Simulation summary

* an O vacancy in amorphous In-Ga-Zn oxide (In:Ga:Zn = 2:3:1), mean over sites, Fermi level at the conduction band minimum, against ½O2: HISS (remark: a learned potential made the glass; not checked against measurements) formation energy in charge state +2 4.45 eV
* gaseous Se2, name: diselenium: binary-encounter-Bethe (BEB) theory on Hartree-Fock orbitals with an ωB97M-V threshold (remark: not checked against measurements) total cross section for ionization by electron impact at 10 eV 0.270 Å², total cross section for ionization by electron impact at 12 eV 1.18 Å², total cross section for ionization by electron impact at 15 eV 2.78 Å², total cross section for ionization by electron impact at 20 eV 4.94 Å², total cross section for ionization by electron impact at 30 eV 7.30 Å², total cross section for ionization by electron impact at 50 eV 8.60 Å²
* InGaZnO4 in the amorphous state, H atom (neighbours In at 1.72 Å (which has 4 O), Zn at 1.84 Å (5 O); nearest O at 2.50 and 2.63 Å; H at 2.21 Å) at an O vacancy holding two H (charge 0; as two H on metals; the missing O was bonded to 1 In and 2 Ga; nearest metals Ga at 2.0 Å, Ga at 2.0 Å, In at 2.4 Å, Zn at 2.9 Å and Zn at 3.0 Å): LAK on r2SCAN geometries (remark: such values missed their lab check, which had only other elements; a learned potential made the glass) ²H quadrupole coupling constant C_Q 0.087 MHz, asymmetry η_Q of the quadrupole coupling tensor 0.09
* added Y atom in a-SiCN:H (H content 39 at.%), charge +2, mean over cells' lowest sites: r²SCAN (remark: the glass is a bond-switching model; charge or spin leaves the guest in some cells) QTAIM charge of Y 1.91 e, total spin moment of the cell 1 μ_B
* the gas-phase reaction Se(NEt2)2 → Se(NHEt)(NEt2) + C2H4: PBE0-D3(BJ) (remark: not checked against measurements) enthalpy of activation, ΔH‡, at T = 298 K for one step 255.0 kJ/mol, ΔS‡ (298 K, 1 bar), one step 0 J/(mol K)
* dried amorphous SiO2 substrate with exposed, strained silicon sites and 1.4 × 10¹⁴ free OH groups per cm², C atom (bonded to 3 H and Si; C-Si 1.85 Å) of intact adsorbed SiMe3(NHSiMe3), coverage 0.69 per nm²: r2SCAN on r2SCAN+rVV10 geometries (remark: one small patch, and a learned potential made the glass; the surface is metastable, as it has a lower form) net Bader charge of the carbon atom in the ground state -0.80 e, Q_Bader of C (final state, incl. core-hole charge) -1.42 e, core-hole-induced increase in the adsorbate's Bader electron count (overestimates CT) 0.07
* aqueous cleavage of the Si-H bond of Si(OSiH3)3-H (a cluster model of silicon's native oxide) by HF with H3O⁺, 3 further explicit waters, etchant at 1 mol/L, its parts already together, associative path: LC-ωPBE-D3(BJ)/SMD//B3LYP-D4 (remark: this method missed its lab check) Δ‡G at 25 °C (greatest increase from the reactants or any preceding local minimum) 102.6 kJ/mol, log10(k_Eyring/s⁻¹) per bond at 25 °C with 1 mol/L pre-associated etchant -5.2
* monoclinic HfO2 in P21/c, P on O's site, on the O site with 4 Hf neighbours at a mean 2.20 Å, net spin 1 μB at charge +4 and 0 μB at charge +3: HSE (remark: it has rearranged away from the named sites; one charge is never the lowest (negative U); such energies were too low in their lab check) vertical emission energy for radiative electron capture at charge state +4 3.04 eV, vertical defect-to-conduction-band transition energy, initial charge +3 4.95 eV
* Ru2B3 in P63/mmc, hexagonal, averaged over orientations, single crystal with fully diffuse surfaces: r2SCAN+SOC + a Boltzmann size-effect model (remark: not checked against measurements; its bulk resistivity comes from a calculation that missed its lab check) 295 K resistivity of a square nanowire, 5 nm × 5 nm cross-section 38.2 μΩ-cm, 295 K resistivity of a square nanowire, 10 nm × 10 nm cross-section 21.9 μΩ-cm, 295 K resistivity of a square nanowire, 20 nm × 20 nm cross-section 13.6 μΩ-cm, 295 K resistivity of a square nanowire, 50 nm × 50 nm cross-section 8.65 μΩ-cm
* a-Ta2O5 slab with 4.7 surface OH per nm², reaction O-[C5H13O2Si]* + MoO2Cl2 → O-MoO2Cl* + [C5H13O2Si]Cl at a full inhibitor layer of trimethoxy(propyl)silane (bound by Si(nPr)(OMe)3 + H* → SiC5H13O2* + CH4O; 1.6 per nm²), less one molecule per cell,, 1.27 nm² cell, gas at 10 Pa: transition-state theory on optB88-vdW//r2SCAN+rVV10 (remark: not checked against measurements; an unconfirmed saddle; one patch of a glass that a learned potential made; the separated products may be too high; the slab has a lower form; with estimated vibrations) log10 of the site-normalised net rate (s⁻¹) at 250 °C, parallel reactions not considered -9.1, log10 of the site-normalised net rate (s⁻¹) at 400 °C, parallel reactions not considered -7.2, log10 of the site-normalised net rate (s⁻¹) at 550 °C, parallel reactions not considered -6.0
* m-HfO2(001) on a-SiO2, O atom (bonded to 1 Si at 1.63 Å and 1 Hf at 1.97 Å with an angle of 137°; bonded to the added Hf; 2.4 Å into the amorphous SiO2 from the interface) at interstitial Hf (charge +2; 1.0 Å into the amorphous SiO2 from the interface) in a stack: PBEsol ΔSCF on HSE06 geometries (remark: atoms' shifts narrowly missed their lab check; one small model of the interface; includes a wider rearrangement of the stack; atoms move off their sites) XPS binding-energy shift of O 1s from the same atom's defect-free value -0.52 eV, initial-state component of the O 1s CLS vs. the same atom in the defect-free cell 0.34 eV, final-state relaxation contribution to the O 1s BE shift vs. the same atom with no defect -0.86 eV
* SiO2 on Si(001) (model 2), Si atom (bonded to 1 O at 1.64 Å, 1 H at 1.65 Å and 2 Si at 2.33 to 2.35 Å; bonded to the added H; 2.8 Å into the Si from the interface) at an O vacancy with added H (charge +1; 1.3 Å into the Si from the interface) in a stack: PBEsol ΔSCF on HSE06 geometries (remark: atoms' shifts narrowly missed their lab check; one small model of the interface; the frozen core made Si's shifts 12% too large in test molecules) Si 2p core-level shift relative to the mean binding energy inside defect-free Si 1.72 eV, initial-state part of ΔE_B(Si 2p) w.r.t. the mean E_B of interior sites in the Si with the defect absent 1.59 eV, Si 2p XPS shift, screening part (ref. average peak position inside defect-free silicon) 0.13 eV
* one Mn atom on free-standing graphene with a 21.8° tilt boundary of pentagons and heptagons: HSE06+rVV10 on r2SCAN+rVV10 geometries (remark: the same calculation in r2SCAN+rVV10 missed its lab check) E_b at the lowest-energy site, relative to the free atom (positive = bound) 0.73 eV, penetration transition-state energy vs. free atom 5.21 eV, energy change from an adatom on the pristine sheet to the most stable site -0.70 eV, transition-state energy of through-layer migration, adatom on the pristine layer as reference 5.24 eV
* In-doped polar orthorhombic ZrO2 (Pca2₁) with In on 6.25% of cation sites and charge-compensating vacancies on 1.56% of O sites, (001) film at 0% biaxial strain, one quasi-random Zr30In2O63 cell: DFT-LDA (remark: not checked against measurements) orientationally averaged static dielectric constant, clamped cell 24.3, ε_⊥ (static, normal to the film plane, fixed strain) 26.3, average high-frequency dielectric constant ε_∞ 5.44, ε_a at fixed strain (static, long axis) 20.8, static dielectric constant along b at fixed strain 25.7, ε_33^S (static, polar axis c) 26.3
* one F atom filling a monovacancy 4.1 Å beneath the Cu(111) surface: r2SCAN+rVV10 on rescaled rev-vdW-DF2 geometries (remark: the same calculation in rev-vdW-DF2 missed its lab check on pure metals) substitution energy of F for Cu (F referenced to gas-phase HF minus ½ H2, Cu to solid Cu) 1.84 eV
* β-silicon carbide, yttrium atom occupying a carbon lattice site, charge +3, Y relaxed off the site, no free-carrier scattering: PBEsol (partly with r2SCAN force constants) + T-matrix and Boltzmann transport (remark: the same calculation in r2SCAN missed its lab check on dopants that give free carriers; the defect's scattering is probably a little low; may not be converged in the phonon mesh; from a small supercell, whose images affect the defect strongly) critical defect concentration for a 10% drop in κ_L at 300 K 1.7e+18 per cm³, critical defect concentration for a 50% drop in κ_L at 300 K 2.6e+19 per cm³